First-principles data

With r²SCAN+SOC, we obtain for a neutral Al-on-Au antisite (12-fold site) in Au7Al3 [P63mc] (40-atom cell, Al-rich) (remark: doubtful: it includes the strain energy of another functional's geometry) a ΔEf of -0.21 eV.